With r²SCAN, we obtain for an O atom (bonded to 1 In, 1 Ga and 1 Zn; 3.56 Å from the defect) at an O vacancy holding one H (charge -1; as H on metal; the missing O was bonded to 2 In, 1 Ga and 1 Zn; nearest metals In at 1.3 Å, In at 2.1 Å, Ga at 2.3 Å, Zn at 2.7 Å and Ga at 3.4 Å) in amorphous InGaZnO4 (cooled at 3 K/ps) (remark: not checked against measurements; a learned potential made the glass; metals trap two of the electrons, and in HSE06 such forms are almost never as stable as charge +1; without the cell's charged background, about 0.2 eV higher per unit of positive charge; with the core hole its sign may differ) a ΔEB(O 1s, initial state) with respect to the pristine-film O average of -0.32 eV and an O 1s BE shift (initial state only, same atom, defective minus pristine) of -0.08 eV.